Simulation summary

| Compound | Symmetry | System | Method | Remark | Result |
|---|---|---|---|---|---|
| reaction Ru(Cp)* + O* → Ru* + cyclo[CH(O)CHCHCHCH]* on Ru(0001) | - | - | r2SCAN+rVV10//rev-vdW-DF2 | the same calculation in rev-vdW-DF2 missed its lab check; the saddle is only one stage's, and another may be higher; DFT didn't follow the whole path | activation barrier from the separately adsorbed reactants 2.55 eV |
| amorphous In-Ga-O with In:Ga = 3:1 | - | In atom (with a share of the trapped electrons; neighbours O at 2.07, 2.22, 2.23 and 2.34 Å; H at 1.70 Å; nearest metal Ga at 2.88 Å; 1.7 Å from the defect) at an O vacancy holding one H (charge -1; as H on metal; the missing O was bonded to 4 In; nearest metals Ga at 1.6 Å, In at 2.2 Å, In at 2.3 Å, In at 2.6 Å and In at 3.7 Å) | HSE06 ΔSCF on r2SCAN geometries | not checked against measurements; a learned potential made the glass; it may ionize in a larger cell; metals trap two of the electrons, and in HSE06 such forms are almost never as stable as charge +1; without the cell's charged background, about 0.2 eV higher per unit of positive charge | core-level In 3d binding-energy shift (relative to its element's mean in the defect-free film) 0.25 eV |
| polar orthorhombic (Pca21) HfO2 with Ba on 3.12% of the cation sites and compensating vacancies on 1.56% of the O sites | - | (111) film at 0% biaxial strain, one quasi-random Hf31BaO63 cell, single domain, axis 1 the long one and 3 along the polarization as counted from fluorite | r2SCAN+rVV10 | not checked against measurements | elastic constant C11 389 GPa; elastic constant C22 379 GPa; elastic constant C33 380 GPa; elastic constant C23 123 GPa; elastic constant C13 113 GPa; elastic constant C12 144 GPa |
| InGaZnO4 in the amorphous state | - | Ga atom (bonded to 4 O; 3.22 Å from the defect) at interstitial H (charge -1; as a hydroxyl; nearest metals Zn at 2.3 Å, Ga at 2.3 Å, In at 2.6 Å, Ga at 2.7 Å and Ga at 3.2 Å) | r2SCAN | not checked against measurements; a learned potential made the glass; it may ionize in a larger cell; metals trap two of the electrons, and in HSE06 such forms are almost never as stable as charge +1; includes a lasting rearrangement of the glass; without the cell's charged background, about 0.2 eV higher per unit of positive charge; with the core hole its sign may differ | initial-state Ga 1s binding-energy shift (relative to its element's mean in the defect-free film) 0.29 eV; initial-state Ga 1s binding-energy shift (relative to the same atom without the defect) -0.35 eV |
| CH2NCH(ad) → CH2NC(ad) + H(ad) on β-Mo2N(001) (Mo/N-terminated) | - | - | RPBE//rev-vdW-DF2 | the program warned about an electronic state | activation barrier from the adsorbed reactant 0.59 eV |
| bare W(110) slab | - | reaction benzotriazole → C6H4N3* + H* (by C-H scission), 1.13 nm² surface unit cell | RPBE//r2SCAN+rVV10 | not checked against measurements | reaction energy (from the separated reactants to the adsorbed products) -1.66 eV |
| Si-doped polar orthorhombic HfO2 (Pca2₁) with Si on 6.25% of cation sites | - | at zero stress, single quasirandom Hf30Si2O64 supercell without domain walls, tensor axes: 1 long axis, 3 along P (P = 0 in fluorite) | HSE06 | not checked against measurements | elastic constant C44 89 GPa; elastic constant C55 20 GPa; elastic constant C66 98 GPa |
| SiHBr3 on the Si-terminated C49-TiSi2(021) surface (a < c < b) | - | - | r2SCAN+rVV10//rev-vdW-DF2 | the same calculation in rev-vdW-DF2 missed its lab check | adsorption energy (negative if bound) -0.43 eV; formation energy (against HBr(g), SiH4(g) and H2(g)) -2.83 eV |
| In_6 cluster on the clean m-HfO2(-111) surface | - | no chemical reaction with the support | PBEsol | the same calculation in r2SCAN+rVV10 missed its lab check; a larger cell may hold a lower, longer shape; the flat form isn't level | energy of the heaped or upright form less the flat-lying form 0.12 eV |
| BaZn5 | #63 | r2SCAN-relaxed structure, c < b < a | PBEsol | - | ballistic conductance per area (across the (001) plane) 0.446 ×10¹⁵ S/m²; ballistic conductance per area (across the (100) plane) 0.333 ×10¹⁵ S/m²; ballistic conductance per area (across the (010) plane) 0.373 ×10¹⁵ S/m²; ballistic conductance per area (across the (110) plane) 0.357 ×10¹⁵ S/m²; ballistic conductance per area (across the (101) plane) 0.432 ×10¹⁵ S/m²; ballistic conductance per area (across the (011) plane) 0.429 ×10¹⁵ S/m² |
| the reaction CH2N* → HCN* + H* on Mo/Si-terminated tetragonal MoSi2(110) | - | - | RPBE//rev-vdW-DF2 | not checked against measurements | reaction energy (each species adsorbed separately) 0.35 eV |
| non-crystalline SiO2 with 4.1 surface OH groups per square nanometer | - | reaction O-H* + Ru(dmpd)2 → O-Ru(dmpd)* + Hdmpd (Ru(dmpd)2 = bis(2,4-dimethylpentadienyl)ruthenium), 1.45 nm² surface unit cell, gas-phase pressure of 10 Pa | transition-state theory on ωB97M-V//r2SCAN+rVV10 | not checked against measurements; one patch of a glass that a learned potential made; the slab has a lower form | Arrhenius activation energy of desorption of the gaseous product (250 °C) 1.43 eV; log10 of the rate constant of desorption of the gaseous product in s⁻¹ (250 °C) 5.9 |
| gaseous [InH2(vinyl)]2 | - | - | PBE0-D3(BJ) | - | dipole moment 1.03 D; HOMO energy -7.63 eV; calculated HOMO-LUMO gap 6.27 eV; zero-point energy 286.7 kJ/mol; standard entropy at 298 K 442 J/(mol K); harmonic wavenumber of the strongest infrared band 1201 cm-1 |
| platinum incorporated at one Al lattice site 1.1 Å beneath the Al3Ti(110) surface (Al-terminated) | - | - | r2SCAN+rVV10 on rescaled rev-vdW-DF2 geometries | the same calculation in rev-vdW-DF2 missed its lab check on pure metals | substitution energy (Pt taken from solid Pt, Al returned to solid Al) -0.76 eV; segregation energy (from the like site 4.0 Å deep, negative if this site is favored) -0.72 eV |
| the midpoint of the slip by 1/6[11-2] on (111) in a random fcc Cu0.75Zn0.25 alloy | - | without segregation | r2SCAN | not checked against measurements | generalized stacking fault energy 146 mJ/m² |
| process e⁻ + Ta(SH)3 → Ta(SH)2 + SH⁻ (dissociative attachment, gas phase) | - | - | PBE0-D3(BJ)//ωB97X-D3(BJ) | not checked against measurements; a ground state's spin is unsure; the neutral has a lower form | thermochemical threshold energy at 0 K 1.69 eV |